compound; symmetry; case; method; surface energy per unit area [J m-2]
Ta12Cr; R-3m; (10-11) face, film thickness 9.2 Å; DFT (PBEsol); 2.64